First-principles data

free-standing HfO2 slab (parent phase: tetragonal P42/nmc, orientation: (112), cation layers: 8), indexed with a = 3.6 Å, b = 3.6 Å, c = 5.2 Å, clean slab biaxially strained by +1.5%
functional: HSE06 on r2SCAN+rVV10 geometries
remark: this method missed its lab check; it may have no barrier to the lower form; only metastable; the k-mesh can miss a band edge
ionisation energy (from the bulk band edge, face with the higher vacuum level): 7.82 eV
ionisation energy (from the bulk band edge, face with the lower vacuum level): 6.99 eV